Crystal	Symmetry	System	experiment	Functional	Compression modulus [GPa]
cubic SnS2	No. 227	-	SnS2 (P-3m1): bulk modulus = 27.9 GPa	PBE+D3	41
monoclinic AlGaInN3	No. 8	-	-	PET-OMat-S (machine-learned potential)	154
monoclinic ordered Mg0.5Cd0.5WO4	No. 3	-	-	CHGNet 0.3.0 (machine-learned potential)	106
monoclinic BiSbSeTe2	No. 8	-	-	PET-OMat-S+D3(BJ) (machine-learned potential)	37
ZrTiSiGe	Pm	-	-	PET-OMAD-S (machine-learned potential)	133
rhombohedral ordered Zn0.5Cd0.5Ga0.5In1.5O4	No. 160	-	-	r²SCAN+D3(BJ)	160
cubic TiGe	No. 225	cell parameters taken from ZrGe	-	PET-MAD-S 1.6 (machine-learned potential)	45
tetragonal ZrHfCN	No. 123	-	-	GGA-PBE	253
trigonal ordered Ge0.25Si0.75C	No. 156	cell parameters taken from SnSi3C4	-	GFN1-xTB (tight binding)	179
orthorhombic Cu7Ag2NiIr2	No. 25	-	-	MACE-MPA-0 (machine-learned potential)	139
Cu2SSe	R-3m	-	-	PET-OMat-S (machine-learned potential)	96
Al3P2As	P3m1	-	-	r²SCAN+D3(BJ)	88
tetragonal PdPtCo2	No. 123	-	-	EAM (force field)	210
tetragonal WLi4O4	No. 87	-	-	CHGNet 0.3.0 (machine-learned potential)	44
rhombohedral Cd3PbTe4	No. 160	-	-	SevenNet-0 (machine-learned potential)	32
monoclinic AlB4P5	No. 8	-	-	PET-OMat-S (machine-learned potential)	127
VWO5	Pmma	-	-	PET-OMat-S (machine-learned potential)	216
trigonal WTaC	No. 156	-	-	GGA-PBEsol	301
monoclinic ordered Hf0.25Ti0.75Si0.75Ge0.25	No. 6	-	-	PET-OMAD-S (machine-learned potential)	141
orthorhombic Hf3CN2	No. 65	-	-	PET-OMat-S (machine-learned potential)	250
cubic Cu	No. 225	-	bulk modulus = 137 GPa (fcc, 298 K)	AM05	163
Al5P4As	R3m	-	-	GGA-PBE	79
TaHfWC3	Imm2	-	-	MACE-MPA-0 (machine-learned potential)	352
monoclinic W4NbGe3Si7	No. 8	-	-	PET-OMat-S (machine-learned potential)	192